First-principles data

We ran r²SCAN on triclinic CaMg3Si3O10 (P-1) and found that its effective electron mass at 17° to the [1−10] direction is 0.47 m₀ and its effective mass of electrons in the plane perpendicular to that direction is 0.44 m₀.
We ran r²SCAN on tetragonal TiNbPt2 (P4/mmm) and found that its unscreened intraband plasma energy is 6.02 eV, its smallest principal Drude plasma energy ħω_p is 5.97 eV, its ħω of the lowest plasmon is 13.06 eV, its plasmonic FOM (−Re ε/Im ε) at 633 nm is 0.34, its solar absorptance αs (opaque) is 37 % and its visible light transmission (VLT) through a 10 nm film is 19 %.
When orthorhombic Ba2AgZn2 (Amm2) is calculated with r²SCAN, the unscreened plasma frequency is 3.86 eV, the Fermi velocity vF (rms) is 5.36 ×10⁵ m/s, the ρλ is 18.4 ×10⁻¹⁶ Ω m², the minimum plasma frequency is 3.48 eV, the max. plasma freq. is 4.20 eV and the figure of merit ρλ along the optimal transport axis is 16.1 ×10⁻¹⁶ Ω m².
When rhombohedral Rb3CuS2 (R-3c) is calculated with r2SCAN+rVV10, the atomic volume is 33.5 Å³/atom.
When orthorhombic MgNiSn2 (Cmmm) is calculated with r²SCAN, the abs. cross section per particle volume (small sphere in water, 400–700 nm) is 11 μm²/μm³ and the abs. cross section per particle volume (small sphere in water, 700–1350 nm) is 5.2 μm²/μm³.
We ran r²SCAN on Sr3Au4Ge4 (Immm) and found that its N(EF) including spin-orbit coupling is 0.46 per eV per atom.
We ran r²SCAN on cubic LiGdAuAl (F-43m) and found that its atomic volume is 18.9 Å³/atom.
When trigonal PdRhIrO6 (P-31c) is calculated with r²SCAN, the theoretical bandgap is 0.00 eV.
We ran r²SCAN on tetragonal Ba2Au4GaSi3 (P-4m2) and found that its N(EF) is 0.43 per eV per atom.
We ran r²SCAN on tetragonal CaRhPdSn2 (P4/nmm) and found that its ε″ (interband, 0.5 eV) is 21, its ε″ (interband, 0.75 eV) is 43, its ε″ (interband, 1 eV) is 41, its ε″ (interband, 1.25 eV) is 35, its ε″ (interband, 1.5 eV) is 26 and its ε″ (interband, 2 eV) is 15.
We ran r²SCAN on orthorhombic Hf3Ga2Al2 (Immm) and found that its optical dielectric constant (real part, 633 nm) is 4.6 and its Im(ε) at 633 nm is 18.
When Th2PON (P3m1) is calculated with r²SCAN, the phosphorus electric field gradient (Vzz) is 0.93 ×10²¹ V/m², the P quadrupolar asymmetry parameter ηQ is 0.00, the oxygen electric field gradient (Vzz) is -1.13 ×10²¹ V/m², the O quadrupolar asymmetry parameter ηQ is 0.00, the magnitude of the O quadrupole coupling constant is 0.702 MHz and the highest ν_NQR(O) is 0.211 MHz.